- monoclinic BrH₂O₂Y (P2₁/m): r2SCAN+rVV10 occupation n_4d per Y atom 1.2, yttrium 4d band centre (filled states only, valence band top at zero) -3.39 eV, occupation n_2p per O atom 5.0, oxygen 2p band centre (filled states only, valence band top at zero) -3.60 eV, occupation n_1s per H atom 0.3, hydrogen 1s band centre (filled states only, valence band top at zero) -6.26 eV
- trigonal Cu₇Si₂ (P3̄m1): r2SCAN meta-GGA occupation n_3d per Cu atom 9.8, barycentre of the filled part of the Cu 3d band referenced to the Fermi energy -3.68 eV, occupation n_3p per Si atom 3.5, barycentre of the filled part of the Si 3p band referenced to the Fermi energy -4.64 eV
- monoclinic Ba₂P₂Pd (C2/m): r2SCAN+rVV10 occupation n_5p per Ba atom 6.0, barycentre of the filled part of the Ba 5p band referenced to the Fermi energy -13.24 eV, occupation n_4d per Pd atom 9.4, barycentre of the filled part of the Pd 4d band referenced to the Fermi energy -3.02 eV, occupation n_3p per P atom 4.3, barycentre of the filled part of the P 3p band referenced to the Fermi energy -2.20 eV
- monoclinic AuBa₅Rh (C2/c): r2SCAN meta-GGA occupation n_5p per Ba atom 6.0, barycentre of the filled part of the Ba 5p band referenced to the Fermi energy -14.40 eV, occupation n_4d per Rh atom 9.1, barycentre of the filled part of the Rh 4d band referenced to the Fermi energy -2.02 eV, occupation n_5d per Au atom 9.8, barycentre of the filled part of the Au 5d band referenced to the Fermi energy -4.59 eV
- triclinic C₇H₈AgN₅O₃ (P1̄): r2SCAN+rVV10 occupation n_4d per Ag atom 9.8, silver 4d band centre (filled states only, valence band top at zero) -2.12 eV, occupation n_2p per C atom 2.6, carbon 2p band centre (filled states only, valence band top at zero) -5.94 eV, occupation n_2p per O atom 4.5, oxygen 2p band centre (filled states only, valence band top at zero) -3.64 eV
- tetragonal AgBi₂O₄ (P4/ncc): r2SCAN meta-GGA occupation n_4d per Ag atom 9.4, silver 4d band centre (filled states only, valence band top at zero) -4.04 eV, occupation n_6s per Bi atom 1.7, bismuth 6s band centre (filled states only, valence band top at zero) -9.15 eV, occupation n_6p per Bi atom 1.4, bismuth 6p band centre (filled states only, valence band top at zero) -3.99 eV
- orthorhombic Al₉La₃Zn₂ (Immm): r2SCAN meta-GGA occupation n_5d per La atom 2.6, barycentre of the filled part of the La 5d band referenced to the Fermi energy -2.16 eV, occupation n_4f per La atom 0.1, barycentre of the filled part of the La 4f band referenced to the Fermi energy -1.62 eV, occupation n_3d per Zn atom 9.9, barycentre of the filled part of the Zn 3d band referenced to the Fermi energy -7.68 eV
- orthorhombic GaHfMgZn (Pmmm): r2SCAN meta-GGA occupation n_5d per Hf atom 3.7, barycentre of the filled part of the Hf 5d band referenced to the Fermi energy -2.05 eV, occupation n_3d per Zn atom 9.9, barycentre of the filled part of the Zn 3d band referenced to the Fermi energy -7.46 eV, occupation n_4s per Ga atom 1.3, barycentre of the filled part of the Ga 4s band referenced to the Fermi energy -6.77 eV